Compound  Symmetry  System  Method  Remark  Result
Pb3S2Se  Immm, orthorhombic  (010) slab, 12.0 Å film  LDA  doubtful: it includes the strain energy of another functional's geometry  specific surface energy 0.31 J/m^2
Sn2Ir2Zn  P-3m1, trigonal  -  HSE06  -  D(E) averaged from about 0.4 eV below to about 0.4 eV above EF 0.307 states/eV per atom
HgPd5Se  P4/mmm, tetragonal  neutral point defect Pd_i, 28-atom cell, from the pure elements  r2SCAN  -  defect formation enthalpy ΔHf 1.34 eV
Ba3La4O9  R3  -  HSE06  -  lattice parameter along the a axis 6.342 Å; c 27.01 Å; density ρ 5.884 g/cm³; mean nearest-neighbor separation 2.399 Å; mean bond length at the Ba site for 3-fold coordination 2.638 Å
ZrCu2SSeTe  C2/m, monoclinic  -  HSE06  -  calculated Eg 0.91 eV
Ti4PdS8  C2/m  -  PBEsol  -  D(E) averaged from about 0.4 eV below to about 0.4 eV above EF 0.367 states/eV per atom
NbNi2  I4/mmm  (001) surface, 11.7 Å film  LDA  doubtful: the average over energy may be far from the value at the Fermi level itself, and can even change the other way  D(E) averaged from about 0.2 eV below to about 0.2 eV above EF 0.840 states/eV per atom
AlGa2N2P  P6_3mc, hexagonal  -  LDA  doubtful: it includes the strain energy of another functional's geometry  ΔEf -0.72 eV/atom
Ga6RhIr2  P-3m1, trigonal  neutral point defect V_Ir, 36-atom cell  r2SCAN+SOC  -  D(E) averaged from about 0.4 eV below to about 0.4 eV above EF 0.406 states/eV per atom
Al2Si2O7  C2/m, monoclinic  -  vdW-DF3-opt2  -  calculated lowest direct bandgap 5.457 eV
ZnRu3Si2  P4/mmm, tetragonal  -  r2SCAN  -  D(E) averaged from about 0.2 eV below to about 0.2 eV above EF 0.613 states/eV per atom
Co3Se4  I41/amd  P substituting for Se, 1 in 16  SCAN+rVV10  doubtful: it includes the strain energy of another functional's geometry  ΔE_sub 0.46 eV
La2Ir2Pt2P3  I-4m2  (100) surface, 4.1 Å film  HSE06  -  D(E) averaged from about 0.2 eV below to about 0.2 eV above EF 0.444 states/eV per atom
AlRh2Mg  P4/mmm, tetragonal  (110) slab, 10.6 Å film  PBEsol  -  workfunction 4.49 eV
Ruddlesden-Popper Fe2Sr3O6  -  -  SevenNet-0 (machine-learned potential)  not the ground state  volume per atom 14.4 Å3/atom
SnGe2Se2Te  P3m1  Sb substituting for Ge (site 2 of 4), 1 in 12  LDA  doubtful: the k-points may have missed a band edge, or a crossing of bands  calculated maximum gap around the Fermi energy 0.203 eV
Al5Co4Ru  P4/mmm, tetragonal  -  PBEsol  -  ΔEf -0.62 eV/atom
ordered Ta0.5Nb0.5W  F-43m, cubic  point defect Pb_Nb, 1 in 8  BLYP  doubtful: it includes the strain energy of another functional's geometry  ΔE_sub 2.97 eV
Rh9TaSc2  P4/mmm, tetragonal  neutral point defect V_Ta, 48-atom cell  OFR2  -  D(E) averaged from about 0.4 eV below to about 0.4 eV above EF 0.953 states/eV per atom
GaIrRuCr  -  (110) surface slab, about 10 Å thick, with Mn for the outermost Cr  r2SCAN  -  D(E) averaged from about 0.2 eV below to about 0.2 eV above EF 0.521 states/eV per atom; spin polarization near the Fermi level 35.77 %; largest single-site spin moment (m_max) 3.933 μB
Zn2AgPt2  P4/mbm, tetragonal  (100) slab, 11.0 Å film  rev-vdW-DF2  doubtful: it includes the strain energy of another functional's geometry  specific surface energy 1.71 J/m^2
AuY8Ge5  I-4, tetragonal  -  r2SCAN  -  lattice parameter along the a axis 8.826 Å; c 8.910 Å
rock-salt lead(II) selenide  Fm-3m, cubic  point defect Rh_Pb, 1 in 16  r2SCAN  -  calculated energy gap between occupied and unoccupied states 0.000 eV
Fe9Se4S4  I4/mmm  -  SevenNet-l3i5 (machine-learned potential)  doubtful: the cell and its end members may not have kept one structure  mixing enthalpy with respect to Fm-3m Fe9Se8 and Fm-3m Fe9S8 -0.735 meV per atom